Computed values

r2SCAN molecular dynamics run on H-terminated Si(100)-(2×1) (one H per dimer atom), one impact of a neutral 50 eV Ar atom, 75° off-normal incidence, trajectory 1.98 Å from H sitting 1.4 Å above the top and 1.01 Å from H sitting 1.4 Å above the top, 0 K substrate, depths referenced to the uppermost host atom, positive downward, negative above it (remark: one trajectory, not a mean) finished: kinetic energy (KE) of the substrate atoms at a simulation time of 26 fs = 0.07 eV, kinetic energy (KE) of the substrate atoms at a simulation time of 30.2 fs = 0.15 eV, kinetic energy (KE) of the substrate atoms at a simulation time of 36.2 fs = 1.20 eV, kinetic energy (KE) of the substrate atoms at a simulation time of 74.1 fs = 1.59 eV, kinetic energy (KE) of the substrate atoms at a simulation time of 125.2 fs = 4.84 eV, kinetic energy (KE) of the substrate atoms at a simulation time of 176 fs = 7.02 eV
r2SCAN molecular dynamics run on amorphous SiO2 with 4.1 Si-CH3 per nm², one impact of a neutral 25 eV Ar atom, incident along the normal, on a line that passes 0.98 Å from H 1.2 Å above the top and 1.54 Å from H 1.4 Å above the top, slab temperature 0 K, depth below the host's uppermost atom (above it counts as negative) (remark: the total energy wasn't well conserved; one trajectory, not a mean; a learned potential made the glass) finished: kinetic energy (KE) of the substrate atoms at a simulation time of 45.2 fs = 8.79 eV, kinetic energy (KE) of the substrate atoms at a simulation time of 47.5 fs = 8.20 eV, kinetic energy (KE) of the substrate atoms at a simulation time of 124 fs = 8.32 eV, kinetic energy (KE) of the substrate atoms at a simulation time of 255.5 fs = 8.19 eV, kinetic energy (KE) of the substrate atoms at a simulation time of 389.3 fs = 6.96 eV, kinetic energy (KE) of the substrate atoms at a simulation time of 567.9 fs = 5.13 eV